ordered Hf2Se0.5S0.5 in P-6m2, Cl_{S}, site fraction 1/4 by DFT (r2SCAN) → lattice parameter along the a axis 3.397 angstrom, unit-cell edge length c 12.09 angstrom, average distance from the dopant site to its 6 nearest neighbors 2.707 angstrom, per-atom volume change ΔV/V_0 0.081 %
stannite-type AZTS, Cr_{Sn}, site fraction 1/4 by DFT (r2SCAN) → calculated energy gap between occupied and unoccupied states 0.131 eV
TiCr2 in Fd-3m, Ga substituting for Ti, 1 in 8 by PET-OMat-S (machine-learned potential) → substitution energy 0.48 eV
Ca6AuAg(100) slab in I4/mmm, slab thickness = 13.0 Å by vdW-DF2 (remark: doubtful: it includes the strain energy of another functional's geometry) → γ_surf 0.46 J/m²
MnAu6Ag2 in C2/m, (100) surface, 8.6 Å film by DFT (r2SCAN) → γ_surf 1.09 J/m²
Sb2SnTeSe4 in P1 by SevenNet-l3i5+D3(BJ) (machine-learned potential) → Debye temperature derived from elastic moduli 102.9 K
MgYAuAg, film, in (110) orientation,, about 7 Å thick, with mercury in place of the outermost silver by HSEsol → calculated energy gap 0.00 eV
ZrGe2O6 in P-31m by HSEsol (remark: doubtful) → conduction-band effective mass 0.83 m_0
diantimony trisulfide in P21/c by r2SCAN+D3(BJ) → lattice parameter along the a axis 4.251 angstrom, unit-cell edge length b 9.829 angstrom, unit-cell edge length c 13.15 angstrom
Sc6SiSe5(010) slab in C2/m, slab thickness = 11.5 Å by hybrid DFT (HSE06) → E_vac − E_F 2.85 eV
ordered K0.5Na0.5TaO3 in Fm-3m, Cs_{K}, site fraction 1/4 by SevenNet-l3i5 (machine-learned potential) → substitution energy 1.57 eV
Co2InAg3Cu4 in Amm2 by TM → total magnetic moment per atom 0.31 μB per atom
InGa6As6Sb in Cm, neutral In-on-Ga antisite (site 1 of 6), 42-atom cell, from the pure elements by DFT (PBEsol) → E_f 0.54 eV
Cs2IBr3 in Cm by DFT (r2SCAN) → volume per atom 49.9 Å^3/atom
ZrRhAl5 in P4/mmm, Zn_{Al} (12-fold site), dopant: Zn, 10% by r2SCAN+SOC → electronic DOS in a window of about ±0.4 eV centered on the Fermi energy 0.247 states/eV per atom
CrZn6 in I4/mmm, Cd substituting for Zn (site 1 of 2), 1 in 24 by DFT (PBEsol) → substitution energy 0.46 eV
ZrTa7Co2Ni2 in Cmm2 by DFT (PBEsol) → heat of formation -0.25 eV atom⁻¹
MnFeAl2 in Cmcm, V_{Fe} (q = 0), supercell size: 32 atoms by DFT (PBEsol) → largest displacement magnitude among host-lattice atoms 0.203 angstrom
ordered Cu2GeSe2.5S0.5 in P1 by HSE12s → m_h* (harmonic average over directions) 0.274 m_0, E_mix (ref. Cu2GeSe3 and Cu2GeS3, both Cc) 12.71 meV per atom
Mg5Pd4Sn in P4/mmm, (110) surface, 4.4 Å film by DFT (r2SCAN) → E_vac − E_F 3.97 eV
HfPdCu(110) slab in I4mm, slab thickness = 9.5 Å by AM05 (remark: doubtful: it includes the strain energy of another functional's geometry) → γ_surf 1.93 J/m²
Pt3Cu2(10-10) slab in P-3m1, slab thickness = 4.7 Å by DFT (PBEsol) → electronic DOS in a window of about ±0.2 eV centered on the Fermi energy 1.052 states/eV per atom
Ni3Fe4Cu in Cmmm by WC (remark: doubtful: it includes the strain energy of another functional's geometry) → heat of formation -0.01 eV atom⁻¹
CaF2-type uranium dinitride by HISS → calculated largest energy gap near the Fermi level 1.825 eV, calculated energy gap between occupied and unoccupied states 1.825 eV